With PBEsol, we obtain for ThMn12-type Be12Ti (remark: doubtful: the k-mesh, or the interpolation on it, may be too coarse) an a-axis lattice constant of 7.315 angstrom and a unit-cell parameter c of 4.165 angstrom. Experiment gives it a = 7.35 Å (Mn12Th type).
With vdW-DF, we obtain for Zr2N2O (I4/mmm) a largest normal-mode wavenumber at the simulation cell's Brillouin-zone center of 791.0 cm⁻¹.
With PBEsol, we obtain for tetragonal ScGaAl2N4 (P-42m, #111) (biaxially strained by +0.8% in the (001) plane) a strain along the (001) plane normal of -1.019 %.
Calculations on stishovite (SiO2) (P42/mnm, #136) (8 GPa) with PBE+D3(BJ) yield an effective mass of electrons of 0.45 m₀. Experiment gives SiO2 (amorphous) an electron mass of 0.5 m_e (film, tunnelling effective mass, thermally grown thin oxide, Fowler-Nordheim tunnelling).
With PET-MAD-S 1.6+D3(BJ) (machine-learned potential), we obtain for MoSSe (P-6m2) an energy per atom referenced to the P3m1 atomic arrangement of -0.413 meV atom⁻¹.
Calculations on wurtzite AlN (9 GPa) with PBE+D3(BJ) yield a directional harmonic mean hole mass ⟨1/mh*⟩⁻¹ of 0.673 m₀.
Calculations on SrMgFeH6 (F-43m) with GW (G0W0 from PBE) yield a calculated band gap of 2.45 eV.
Calculations on tetragonal Sn2CGe (P-4m2, #115) with LAK (remark: doubtful: it includes the strain energy of another functional's geometry) yield a formation energy of 0.67 eV per atom.
Calculations on monoclinic Ta2HfNbV2C4 (Pm, #6) with LDA yield a D(E) averaged from about 0.2 eV below to about 0.2 eV above EF of 0.281 states/eV per atom.
Calculations on orthorhombic PdAuSn8 (C222, #21) with PET-OMat-S (machine-learned potential) yield a bulk modulus K of 50 GPa.
Calculations on half-Heusler ScNiBi (F-43m, #216) (-2.4% (001) biaxial strain, out-of-plane dimension fixed) with PBE yield an average nearest-neighbor distance of 2.663 angstrom, a distance from bismuth to the closest atom in its first coordination shell of 2.663 angstrom and a longest Bi–X distance (X = first-shell neighbor) of 2.663 angstrom.
With PET-OMAD-S (machine-learned potential), we obtain for rhombohedral Zn2SnSiO6 (R3, #146) a volume per atom of 10.2 A^3/atom.